First-principles data

aluminum nitride (AlN), H–Ca defect pair (Hᵢ–Ca_Al), charge +1, spin 1/2, about C1 symmetry, nucleus: N with 4 Al at 1.86 to 1.90 Å, 2.8 Å from the atom with the most spin; HSE06; ¹⁴N Fermi contact hyperfine constant 4.08 MHz; dipolar hyperfine coupling T of ¹⁴N (A∥ = A_iso + 2T) 3.35 MHz; e²Qq/h (¹⁴N) -0.10 MHz; EFG asymmetry (Vxx − Vyy)/Vzz 0.81; Voronoi spin population of the atom 0.058 electrons; s contribution to the site's PAW-sphere spin magnetisation 0.002 electrons
gallium nitride (GaN), Zn–Li defect pair (Zn_Ga–Li_Ga), charge -1, spin 1, about Cs symmetry, nucleus: N with 3 Ga at 1.91 to 1.92 Å and 1 Zn at 2.03 Å, 5.32 Å from the atom with the most spin; PBEsol on HSE06 geometries; ¹⁴N Fermi contact hyperfine constant 4.47 MHz; dipolar hyperfine coupling T of ¹⁴N (A∥ = A_iso + 2T) 2.69 MHz; e²Qq/h (¹⁴N) -0.20 MHz; Voronoi spin population of the atom 0.113 electrons